CaMoN3 (space group No. 12)
functional: Boltzmann equation in r2SCAN
share of the lattice thermal conductivity that is tunnelling between modes at 300 K by the Boltzmann equation in r2SCAN: 3.79 %
ratio of the best direction's lattice thermal conductivity to the worst's at 300 K by the Boltzmann equation in r2SCAN: 1.99
lattice thermal conductivity in its worst direction at 300 K by the Boltzmann equation in r2SCAN: 4.88 W/(m K)
mean width of the phonons, as a share of their frequency, at 300 K by the Boltzmann equation in r2SCAN: 1.93 %
mean lattice thermal conductivity at 300 K by the Boltzmann equation in r2SCAN: 7.26 W/(m K)
mean lattice thermal conductivity in r2SCAN at 300 K in grains of 20 nm: 3.49 W/(m K)

MgZn2Te3 (space group No. 44)
functional: Boltzmann equation in r2SCAN+rVV10
share of the lattice thermal conductivity that is tunnelling between modes at 300 K by the Boltzmann equation in r2SCAN: 0.64 %
ratio of the best direction's lattice thermal conductivity to the worst's at 300 K by the Boltzmann equation in r2SCAN: 1.13
lattice thermal conductivity in its worst direction at 300 K by the Boltzmann equation in r2SCAN: 12.80 W/(m K)
mean width of the phonons, as a share of their frequency, at 300 K by the Boltzmann equation in r2SCAN: 1.06 %
mean lattice thermal conductivity at 300 K by the Boltzmann equation in r2SCAN: 13.40 W/(m K)

beta-Ca3Al2N4
functional: Boltzmann equation in r2SCAN
share of the lattice thermal conductivity that is tunnelling between modes at 300 K by the Boltzmann equation in r2SCAN: 9.99 %
ratio of the best direction's lattice thermal conductivity to the worst's at 300 K by the Boltzmann equation in r2SCAN: 1.30
lattice thermal conductivity in its worst direction at 300 K by the Boltzmann equation in r2SCAN: 5.08 W/(m K)
mean width of the phonons, as a share of their frequency, at 300 K by the Boltzmann equation in r2SCAN: 1.76 %
mean lattice thermal conductivity in r2SCAN at 300 K: 5.75 W/(m K)

Cu2Ga2Se3S (space group No. 5)
functional: Boltzmann equation in r2SCAN
share of the lattice thermal conductivity that is tunnelling between modes at 300 K by the Boltzmann equation in r2SCAN: 1.42 %
ratio of the best direction's lattice thermal conductivity to the worst's at 300 K by the Boltzmann equation in r2SCAN: 1.11
lattice thermal conductivity in its worst direction at 300 K by the Boltzmann equation in r2SCAN: 6.71 W/(m K)
mean width of the phonons, as a share of their frequency, at 300 K by the Boltzmann equation in r2SCAN: 2.14 %
mean lattice thermal conductivity at 300 K by the Boltzmann equation in r2SCAN: 7.00 W/(m K)

ZnAlAsS (space group No. 160)
functional: Boltzmann equation in r2SCAN
share of the lattice thermal conductivity that is tunnelling between modes at 300 K by the Boltzmann equation in r2SCAN: 0.56 %
ratio of the best direction's lattice thermal conductivity to the worst's at 300 K by the Boltzmann equation in r2SCAN: 1.00
lattice thermal conductivity in its worst direction at 300 K by the Boltzmann equation in r2SCAN: 17.53 W/(m K)
mean width of the phonons, as a share of their frequency, at 300 K by the Boltzmann equation in r2SCAN: 0.99 %
mean lattice thermal conductivity in r2SCAN at 300 K: 17.55 W/(m K)

Cu3AsTe4 (space group No. 121)
functional: Boltzmann equation in r2SCAN+rVV10
share of the lattice thermal conductivity that is tunnelling between modes at 300 K by the Boltzmann equation in r2SCAN: 1.52 %
mean width of the phonons, as a share of their frequency, in r2SCAN with dispersion forces at 300 K: 1.4 %

Li2TaNbO6 (space group No. 146)
functional: Boltzmann equation in r2SCAN
share of the lattice thermal conductivity that is tunnelling between modes at 300 K by the Boltzmann equation in r2SCAN: 8.95 %
ratio of the best direction's lattice thermal conductivity to the worst's at 300 K by the Boltzmann equation in r2SCAN: 1.33
lattice thermal conductivity in r2SCAN at 300 K in the worst direction: 4.42 W/(m K)
mean width of the phonons, as a share of their frequency, at 300 K by the Boltzmann equation in r2SCAN: 2.79 %
mean lattice thermal conductivity at 300 K by the Boltzmann equation in r2SCAN: 4.91 W/(m K)

half-Heusler ZrPdSn
functional: Boltzmann equation in r2SCAN
share of the lattice thermal conductivity that is tunnelling between modes at 300 K by the Boltzmann equation in r2SCAN: 0.35 %
ratio of the best direction's lattice thermal conductivity to the worst's at 300 K by the Boltzmann equation in r2SCAN: 1.00
lattice thermal conductivity in its worst direction at 300 K by the Boltzmann equation in r2SCAN: 15.15 W/(m K)
mean width of the phonons, as a share of their frequency, in r2SCAN at 300 K: 0.4 %
mean lattice thermal conductivity at 300 K by the Boltzmann equation in r2SCAN: 15.15 W/(m K)

ScSbS3 (space group No. 11)
functional: Boltzmann equation in r2SCAN+D4
share of the lattice thermal conductivity that is tunnelling between modes at 300 K by the Boltzmann equation in r2SCAN: 3.70 %
mean lattice thermal conductivity at 300 K by the Boltzmann equation in r2SCAN: 5.19 W/(m K)
mean width of the phonons, as a share of their frequency, in r2SCAN with dispersion forces at 300 K: 1.7 %
lattice thermal conductivity in its worst direction at 300 K by the Boltzmann equation in r2SCAN: 1.18 W/(m K)
ratio of the lattice thermal conductivity in r2SCAN with dispersion forces at 300 K in the best direction to that in the worst: 7.4

In2BiP (space group No. 122)
functional: Boltzmann equation in r2SCAN+rVV10
share of the lattice thermal conductivity that is tunnelling between modes at 300 K by the Boltzmann equation in r2SCAN: 1.32 %
mean width of the phonons, as a share of their frequency, at 300 K by the Boltzmann equation in r2SCAN: 0.84 %

wurtzite MgTe (space group P63mc)
functional: Boltzmann equation in r2SCAN+rVV10
share of the lattice thermal conductivity that is tunnelling between modes at 300 K by the Boltzmann equation in r2SCAN: 0.24 %
ratio of the best direction's lattice thermal conductivity to the worst's at 300 K by the Boltzmann equation in r2SCAN: 1.20
lattice thermal conductivity in its worst direction at 300 K by the Boltzmann equation in r2SCAN: 12.61 W/(m K)
mean width of the phonons, as a share of their frequency, at 300 K by the Boltzmann equation in r2SCAN: 0.93 %
mean lattice thermal conductivity in r2SCAN with dispersion forces at 300 K: 13.44 W/(m K)

Ba4PdO6 (space group No. 167)
functional: Boltzmann equation in r2SCAN
share of the lattice thermal conductivity that is tunnelling between modes at 300 K by the Boltzmann equation in r2SCAN: 10.75 %
ratio of the best direction's lattice thermal conductivity to the worst's at 300 K by the Boltzmann equation in r2SCAN: 1.23
lattice thermal conductivity in its worst direction at 300 K by the Boltzmann equation in r2SCAN: 2.66 W/(m K)
mean width of the phonons, as a share of their frequency, at 300 K by the Boltzmann equation in r2SCAN: 2.32 %
mean lattice thermal conductivity at 300 K by the Boltzmann equation in r2SCAN: 2.87 W/(m K)